Calculated properties

LAK on r2SCAN geometries gives R3m InGaZnO4 with 25% of the Ga atoms replaced by Ce (3.1×10²¹ cm⁻³) (crystal with Ga and Zn in separate layers, periodic array of neutral dopants, at the undoped r2SCAN lattice, no spin-orbit coupling) (remark: not checked against measurements; dopant states pin the Fermi level, so the carrier count is an estimate) a share of the conduction band edge on Ce of 18 % and a spin splitting of the conduction band edge (minority minus majority) of 0.240 eV.